Calculated properties

orthorhombic calcium titanate (001) covered by monoclinic lanthanum disilicate (011)
functional: r²SCAN+rVV10 with HSE06 band edges
valence band offset ΔEv (positive if lower in CaTiO3): -0.220 eV
conduction band offset ΔEc (positive if lower in CaTiO3): 2.80 eV

F-43m AgI(110) on Fd-3m Ge(110)
functional: r²SCAN+rVV10
work of separation: 0.751 J m⁻²
shortest distance across the interface: 2.57 angstrom
interface dipole: 0.518 eV